Computed values

Calculations on a C atom (in C5H14OSbSeSi; bonded to 2 H, O and C) of the adsorbed product of the step O-Sb(OEt)2* + Se(SiMe3)2 → O-Sb(OEt)(Se(SiMe3))* + SiMe3(OEt) (earlier: Sb(OEt)3 binds at O-H and loses OEt as EtOH) on α-cristobalite SiO2(101) slab with single (Q3) silanols at a coverage of 4.9 nm⁻² (coverage 0.61 per nm²) with HSE06 ΔSCF on r2SCAN+rVV10 geometries (remark: not checked against measurements; the product may have lower forms; less sure, as electrons probably drifted into a level that the hole pulls down) yield a core-level C 1s binding-energy shift (relative to C bonded to 2 H, O and C in gaseous Sb(OEt)3) of 0.13 eV. With DD-PBE0 on HSE06 geometries, we obtain for an Al(Si)-Al(Si) pair in 4H-SiC (4H polytype, charge 0, spin 1, on the quasi-cubic site of Si and the quasi-cubic site of Si, about Cs symmetry, nucleus: Si with 4 C at 1.86 to 1.89 Å, 3.57 Å from the atom with the most spin, mean of 2 alike) (remark: the ground state is unsure; probably depends on the cell's size) a spin-up minus spin-down electron count in the atom's Voronoi cell of 0.002 electrons. Calculations on a freestanding (010)-oriented Hf0.5Zr0.5O2 thin film 6 cation layers thick, cut from the ferroelectric orthorhombic Pca2_1 phase (polar axis c, Hf and Zr in alternate planes, with 2 × (O added as a peroxide) on each face per 27 Å² cell) with LDA on r2SCAN+rVV10 geometries (remark: not checked against measurements; the bare film is only metastable) yield an adsorption energy per O atom as peroxide, relative to the bare film and O2 (negative if favorable) of -0.221 eV. With TASK on r2SCAN geometries, we obtain for Mg-doped GaP (F-43m, 6.25% of Ga sites substituted, 1.5×10²¹ cm⁻³) (periodic array of neutral dopants, at the undoped r2SCAN lattice, no spin-orbit coupling) (remark: not checked against measurements) a free-hole count per dopant of 1.